Simulation summary

| formula | symmetry | system | method | remark | surface energy [J/m²] |
|---|---|---|---|---|---|
| BaLa2O2 | I4/mmm | (001) surface | r²SCAN | - | 0.39 |
| YAl(211) | Pm$\bar{3}$m | - | r²SCAN | perhaps lowered by a distortion | 1.15 |
| Sc$_5$Ge$_2$(110) | C2/c | - | r²SCAN | - | 1.38 |
| InGaSe$_3$(21$\bar{3}$0) | P6$_1$ | - | r2SCAN+rVV10 | - | 0.51 |
| ZnZr$_8$N$_4$(100) | I4/m | - | r²SCAN | - | 1.77 |
| fluorite-type PtSn$_2$(331) | - | - | r²SCAN | - | 0.65 |
| Mn$_6$Co$_5$Ge(010) | Cmmm | - | r²SCAN | - | 2.00 |
| Co$_{20}$Al$_3$B$_6$(111) | Fm$\bar{3}$m | - | r²SCAN | - | 2.28 |
| DyTaN$_2$(012) | Pnma | - | r²SCAN | - | 1.95 |
| Cu$_2$CdSiTeS$_3$(001) | Cm | - | r²SCAN | - | 0.31 |
| KAlTe$_2$(100) | I4/mcm | - | r2SCAN+rVV10 | - | 0.31 |
| MgHgGe$_2$P$_4$(102) | I$\bar{4}$ | - | r²SCAN | - | 0.76 |
| dizirconium silicide(101) | I4/mcm | - | r²SCAN | - | 2.10 |
| orthorhombic indium monosulfide(100) | - | - | r2SCAN+rVV10 | - | 0.65 |
| Er$_3$B$_5$O$_{12}$(001) | Pmna | - | r²SCAN | - | 1.14 |
| CaCu5-type SrCu5 | P6/mmm | (10-10) surface | r2SCAN+rVV10 | - | 1.28 |